First-principles data

Q: What does PBEsol at r2SCAN's lattice give for a vacancy of Cd next to interstitial H in zinc-blende CdTe (F-43m) (charge -1, C3v symmetry)?
A: The H–Te bond length at the defect (64-site supercell, single k-point) is 1.688 Å.